According to BLYP, Ge2La2NSc2 (I4/mmm) has a D(E) averaged from about 0.4 eV below to about 0.4 eV above EF of 0.670 states/eV per atom.

According to r2SCAN+SOC, N incorporated on the S sublattice (N_S) (site 2 of 3) in NbS3Se5W3 (Pm) (1 of 6 replaced) has a D(E) averaged from about 0.4 eV below to about 0.4 eV above EF of 0.291 states/eV per atom.

According to HSE12+SOC, BNi2Pt (Cmcm) has a D(E) averaged from about 0.4 eV below to about 0.4 eV above EF of 0.291 states/eV per atom.

According to BLYP, Ir incorporated on the Co sublattice (Ir_Co) in CoHfRuSc (F-43m) (1 of 8 replaced) has a D(E) averaged from about 0.4 eV below to about 0.4 eV above EF of 0.463 states/eV per atom, a spin polarization near EF of 11.61 % and a largest local magnetic moment (spin contribution) of 0.448 Bohr magnetons.

At the GGA-PBEsol level, Al2Co4CrFe (R-3m) (remark: doubtful) shows a D(E) averaged from about 0.4 eV below to about 0.4 eV above EF of 0.691 states/eV per atom and a spin polarization near EF of 62.53 %.

At the r2SCAN meta-GGA level, ordered Co3Si1.5Ge0.5 (Cm) shows a D(E) averaged from about 0.4 eV below to about 0.4 eV above EF of 0.428 states/eV per atom and a mixing enthalpy with respect to P-3m1 Co3Si2 and P-3m1 Co3Ge2 of 9.756 meV/atom.

At the rev-vdW-DF2 level, Sr2RuRhSi2 (P-4m2) shows a D(E) averaged from about 0.4 eV below to about 0.4 eV above EF of 0.507 states/eV per atom.

At the LAK level, neutral antisite Ti on the Sn sublattice (Ti_Sn) in NScSnTi (P63mc) (supercell size: 32 atoms) shows a D(E) averaged from about 0.4 eV below to about 0.4 eV above EF of 0.500 states/eV per atom.

At the OFR2 level, PtSnTe4 (P-1) shows a D(E) averaged from about 0.4 eV below to about 0.4 eV above EF of 0.290 states/eV per atom.

At the HSE06 hybrid DFT level, a neutral Pd vacancy (site 1 of 4) in Pd9Cu2Zn (P4/mmm) (48-atom cell) shows a D(E) averaged from about 0.4 eV below to about 0.4 eV above EF of 0.636 states/eV per atom.

According to SG4, the neutral In vacancy (V_In) (site 2 of 2) in CuIn4Pd15 (P4/mmm) (supercell size: 40 atoms) has a D(E) averaged from about 0.4 eV below to about 0.4 eV above EF of 0.912 states/eV per atom.

According to r2SCAN+SOC, Au2PtZn (P4mm) has a D(E) averaged from about 0.4 eV below to about 0.4 eV above EF of 0.301 states/eV per atom.

At the GGA-PBEsol level, ScFe4Si2 (P42/mnm) shows a D(E) averaged from about 0.4 eV below to about 0.4 eV above EF of 0.840 states/eV per atom, a spin polarization near EF of -3.79 % and a largest local magnetic moment (spin contribution) of 0.952 Bohr magnetons.

At the GGA-PBEsol level, a neutral Co self-interstitial (Co_i) in Co4GaY4 (C2/m) (supercell size: 27 atoms) shows a D(E) averaged from about 0.4 eV below to about 0.4 eV above EF of 1.055 states/eV per atom.

According to HSEsol, the neutral Sc vacancy (V_Sc) in Co2Sc (Fd-3m) (supercell size: 24 atoms) (remark: doubtful: the cells may be in different spin or electronic states, so their differences needn't come from the stated change) has a D(E) averaged from about 0.4 eV below to about 0.4 eV above EF of 0.343 states/eV per atom, a spin polarization near EF of -8.98 %, a net spin magnetic moment per cell of 21.52 Bohr magnetons and a largest local magnetic moment (spin contribution) of 2.040 Bohr magnetons.

According to HSE06 hybrid DFT, ordered V6Mo0.5W0.5Mn (I4/mmm) has a D(E) averaged from about 0.4 eV below to about 0.4 eV above EF of 0.944 states/eV per atom and a mixing enthalpy with respect to P4/mmm V6MoMn and P4/mmm V6WMn of -0.283 meV/atom.

According to vdW-DF-C09, S substituting for O (next to 4 Y) in Y6TaO12 (R-3) (8.33% S) has a D(E) averaged from about 0.4 eV below to about 0.4 eV above EF of 0.179 states/eV per atom.

At the optB88-vdW level, Ta substituting for Y in YCo2Ga2 (I4/mmm) (1 in 5) shows a D(E) averaged from about 0.4 eV below to about 0.4 eV above EF of 0.718 states/eV per atom.

According to r2SCAN+SOC, a neutral N interstitial in In6Al2N5P3 (Cm) (32-atom cell) has a D(E) averaged from about 0.4 eV below to about 0.4 eV above EF of 0.112 states/eV per atom.

At the rVV10 level, ordered Zr0.5Ti0.5Se2 (P2/m) shows a D(E) averaged from about 0.4 eV below to about 0.4 eV above EF of 0.313 states/eV per atom.

According to r2SCAN+SOC, a neutral Sr self-interstitial (Sr_i) in Ba2Pd9Sr (C2/m) (supercell size: 36 atoms) has a D(E) averaged from about 0.4 eV below to about 0.4 eV above EF of 0.537 states/eV per atom.

At the GGA-PBEsol level, Ag substituting for Nb (5-fold site) in BaNb4O6 (P4/mmm) (1 in 16) shows a D(E) averaged from about 0.4 eV below to about 0.4 eV above EF of 0.246 states/eV per atom.

According to rSCAN, ordered In0.25Ga0.75As (Pm-3m) has a D(E) averaged from about 0.4 eV below to about 0.4 eV above EF of 0.475 states/eV per atom.

According to N12, Ca2Pt4GaSi3 (P-4m2) has a D(E) averaged from about 0.4 eV below to about 0.4 eV above EF of 0.507 states/eV per atom.

At the DFT-LDA level, TiIrSi (Pnma) (remark: doubtful: the average over energy may be far from the value at the Fermi level itself, and can even change the other way) shows a D(E) averaged from about 0.4 eV below to about 0.4 eV above EF of 0.652 states/eV per atom.

According to GGA-PBEsol, a neutral B interstitial defect (B_i) in InIr7 (Fm-3m) (supercell size: 32 atoms) has a D(E) averaged from about 0.4 eV below to about 0.4 eV above EF of 0.787 states/eV per atom.

According to r2SCAN+rVV10, the neutral Al vacancy (V_Al) in Al4CoNi2Ru (P4/mmm) (supercell size: 32 atoms) has a D(E) averaged from about 0.4 eV below to about 0.4 eV above EF of 0.306 states/eV per atom, a spin polarization near EF of 17.79 %, a net spin magnetic moment per cell of 3.108 Bohr magnetons and a largest local magnetic moment (spin contribution) of 0.951 Bohr magnetons.

At the BEEF-vdW level, Ag incorporated on the In sublattice (Ag_In) in In3Pd4 (R-3) (1 of 12 replaced) shows a D(E) averaged from about 0.4 eV below to about 0.4 eV above EF of 0.392 states/eV per atom.

At the GGA-PBEsol level, SrMg2Sn2 (P4/nmm) shows a D(E) averaged from about 0.4 eV below to about 0.4 eV above EF of 0.225 states/eV per atom.

At the HSE06 hybrid DFT level, α-Pa shows a D(E) averaged from about 0.4 eV below to about 0.4 eV above EF of 1.416 states/eV per atom.

At the r2SCAN+rVV10 level, BCoNi (Fdd2) shows a D(E) averaged from about 0.4 eV below to about 0.4 eV above EF of 0.797 states/eV per atom.

At the HSE06 hybrid DFT level, Ni incorporated on the Ti sublattice (Ni_Ti) in beta-AuTi3 (Pm-3n) (1 of 24 replaced) shows a D(E) averaged from about 0.4 eV below to about 0.4 eV above EF of 0.583 states/eV per atom.